{"formula": "low-density a-InGaZnO4 (ρ = 4.75 g/cm³)", "case": "Ga atom (bonded to 4 O; 3.55 Å from the defect) at interstitial H (charge -1; as H on metal; nearest metals In at 1.7 Å, Zn at 2.8 Å, Ga at 3.6 Å and Ga at 3.8 Å)", "xc": "r²SCAN", "remark": "such values missed their lab check; a learned potential made the glass; usually not the lowest form at this charge", "quadrupole coupling C_Q of ⁷¹Ga [MHz]": 24.1, "field-gradient asymmetry η": 0.50}